Calculated properties

amorphous InGaZnO4 of low density (5.53 g/cm³), In atom (bonded to 5 O; to 6 O without the defect; 2.43 Å from the defect) at an O vacancy (charge +2; the missing O was bonded to 3 In and 1 Ga; nearest metals Ga at 2.1 Å, In at 2.4 Å, In at 2.4 Å, In at 2.6 Å and In at 3.1 Å) by DFT (r2SCAN) (remark: such values missed their lab check, which had only other elements; a learned potential made the glass) -> C_Q(¹¹⁵In) 223 MHz, EFG asymmetry parameter η 0.85